DFT results

Formula  Symmetry  System  measured  Functional  Remark  Result
Cr3Si-type triniobium aluminide  -  Co at the Nb position (Co_Nb), 1/24 substitution  -  GGA-PBEsol  -  near-Fermi-level density of states (DOS, window half-width ≈ 0.4 eV) 1.141 states/eV per atom
BaPtIrGe₂  #119  neutral interstitial Ir (Irᵢ), calculated in a cell of 25 atoms  -  N12  -  near-Fermi-level density of states (DOS, window half-width ≈ 0.4 eV) 0.398 states/eV per atom
MnNiN₂  #122  Cu at the Ni position (Cu_Ni), 1/8 substitution  -  LDA  -  near-Fermi-level density of states (DOS, window half-width ≈ 0.4 eV) 0.698 states/eV per atom
Hf₈B₅C₃  #139  -  -  r²SCAN  -  ΔEf -0.72 eV atom⁻¹
Ag3ZnIn3  P63/mmc  Ga substituting for Zn, 1 in 4  -  HSEsol  -  near-Fermi-level density of states (DOS, window half-width ≈ 0.4 eV) 0.291 states/eV per atom
NiInSn  #216  -  -  RPA@r2SCAN  -  mixing energy relative to NiSn₂ and NiIn₂ in the Fm-3m structure -48.88 meV atom⁻¹
Li2Tl  Cmcm  -  -  HSE  -  near-Fermi-level density of states (DOS, window half-width ≈ 0.4 eV) 0.260 states/eV per atom
ZrV₂N  #129  -  -  PET-OMat-S (machine-learned potential)  -  V/N 13.2 Å^3/atom
La₂RuPd  #225  neutral Ru on the La site (Ru_La), calculated in a cell of 32 atoms  -  WC  -  near-Fermi-level density of states (DOS, window half-width ≈ 0.4 eV) 0.709 states/eV per atom
YMn₂Si  #160  -  -  HSE  -  near-Fermi-level density of states (DOS, window half-width ≈ 0.2 eV) 0.499 states/eV per atom; average electron speed at the Fermi level 3.205 10⁵ m/s
InB5N4As2  Cm  neutral B vacancy (site 2 of 5), 36-atom cell, from the pure elements  -  SG4  doubtful: it includes the strain energy of another functional's geometry  E_form -1.41 eV
Sr3LaTaAl3O12  Amm2  Ga substituting for Al (site 2 of 2), 1 in 6  -  r²SCAN  -  energy of substitution 3.25 eV
CuGaSi2O6  R3  neutral Ga-on-Cu antisite, 40-atom cell  -  DD-PBE0  doubtful  computed largest spacing between adjacent energy levels near the Fermi level 2.148 eV
Ti₃MoC₄  #166  (11-20) surface, 4.6-Å-thick slab  -  r2SCAN+rVV10  -  specific surface energy 3.91 J m-2
Mn₂FePdNi₈  #38  neutral Ni vacancy (V_Ni) (site 3 of 5), 24-atom supercell, elemental reference states  -  MACE-MPA-0 (machine-learned potential)  -  E_form 1.80 eV
cadmium metastannate (CdSnO₃)  #11  (010) surface, 9.8-Å-thick slab  bulk CdSnO3 (perovskite): band gap = 3.0 eV  HSEsol  -  computed Eg 2.30 eV
HfPtAl  #157  neutral Pt vacancy (V_Pt) (next to 6 Al and 3 Hf), 27-atom supercell, elemental reference states  -  GGA-PBEsol  -  E_form 3.37 eV
La₂Cu₃Al  #194  neutral Cu on the Al site (Cu_Al), calculated in a cell of 36 atoms  -  BEEF-vdW  -  near-Fermi-level density of states (DOS, window half-width ≈ 0.4 eV) 0.572 states/eV per atom
TaMo₂ReSe₈  #25  neutral Se vacancy (V_Se) (next to 1 Mo and 2 Ta), calculated in a cell of 24 atoms  -  r2SCAN+rVV10  -  near-Fermi-level density of states (DOS, window half-width ≈ 0.4 eV) 0.280 states/eV per atom; degree of spin polarisation around EF -1.63 %; total spin moment per cell 1.123 μ_B; largest on-site spin moment 0.333 μ_B
TiNb3C2P2  P3m1  (11-20) surface, 4.9 Å film  -  HSE  doubtful: it includes the strain energy of another functional's geometry  specific surface energy 2.63 J m-2
La₃Pd₂NiSn₃  #189  -  -  SevenNet-0 (machine-learned potential)  -  bulk modulus 84 GPa
Al2CO  I-42d  -  -  GGA-PBEsol  -  bulk modulus 160 GPa
Pb₄STe₃  #12  (100) surface, 21.8-Å-thick slab  -  r²SCAN  -  average distance from each atom to its closest neighbor 3.002 angstrom; z_max − z_min of the slab's atomic positions 22.11 angstrom; shortest interatomic distance d_min 2.739 angstrom
Ba₂Mg₂Sb₂O  #194  neutral Sb vacancy (V_Sb), calculated in a cell of 42 atoms  -  WC  doubtful  computed largest spacing between adjacent energy levels near the Fermi level 0.683 eV